Computed values

Crystal	Symmetry	System	Method	Ionisation energy [eV]
CrOBr	Pmmn	(001) surface, ending in Br over Cr, from the bulk band edges	r2SCAN+U+rVV10	6.23